{"compound": "trigonal BiCs3As6Se12", "space_group": "P-3", "method": "MS1", "mean electron effective mass [m_e]": 0.41}
{"compound": "orthorhombic Sn2Nb", "space_group": "Fddd", "system": "+1.6% equibiaxial strain in (001), other strain components zero", "method": "SOGGA11", "density of states within about 0.4 eV of the Fermi level [states/eV per atom]": 0.549}
{"compound": "triclinic Pd3Pt3Mn2", "space_group": "P1", "method": "PET-OMat-S (machine-learned potential)", "remark": "doubtful", "formation energy [eV/atom]": -0.14}
{"compound": "1T-PtSe2", "space_group": "P-3m1", "method": "LAK", "density of states within about 0.2 eV of the Fermi level [states/eV per atom]": 0.096}